DFT results

Within r2SCAN+rVV10, MeOH adsorbed on fluorinated α-Al2O3(0001), with 15.3 bridging F per nm² (coverage 0.73 per nm², intact) is found to have a nearest nonbonded approach of adsorbate O to surface Al of 3.12 angstrom, a largest change in C–H bond distance upon adsorption of -0.007 angstrom, a largest change in C–O bond distance upon adsorption of 0.004 angstrom and a largest change in O–H bond distance upon adsorption of 0.001 angstrom.